Calculated properties

Crystal & Symmetry & Case & Theory & Specific surface energy [J m-2] \\
\hline
Nd$_2$CoGe$_2$ & #12 & (10$\bar{1}$) surface, treated as non-magnetic & DFT-PBEsol & 1.26 \\
CsCl-type LiTl & - & (210) surface & DFT-r2SCAN & 0.55 \\
half-Heusler YNiBi & - & (210) surface, treated as non-magnetic & DFT-r2SCAN & 1.28 \\
Mg$_4$Mo$_2$O$_9$ & #15 & (20$\bar{3}$) surface & DFT-r2SCAN & 1.10 \\
LaAuSb$_2$ & #129 & (201) surface & r2SCAN+rVV10 & 0.96 \\
Mg$_2$NiGe$_2$ & #12 & (31$\bar{1}$) surface, treated as non-magnetic & DFT-r2SCAN & 0.96 \\
Gd$_2$NBr$_2$ & #164 & (0001) surface & r2SCAN+rVV10 & 0.13 \\
Cu$_2$Ge$_3$O$_8$ & #12 & (100) surface & r2SCAN+U & 0.66 \\